DFT results

We ran r2SCAN+rVV10 with HSE06 band edges on face-centered cubic Ag(100) on a perovskite KTaO3(100) substrate (remark: this method failed a lab check: a barrier's change between two metals on one substrate) and found that its Schottky barrier height for electrons is 0.302 eV and its Schottky barrier height for holes is 3.13 eV.
We ran r2SCAN on VW4B3 (Cmcm) and found that its B0 is 332 GPa.